Crystal	Space group	Case	Method	Remark	γ$_{surf}$ [J/m^2]
Mo$_3$V$_3$Sb$_2$	R32, No. 155	(10$\bar{1}$0) face, 4.1 Å film	DFT-HSE06	doubtful: it includes the strain energy of another functional's geometry	1.87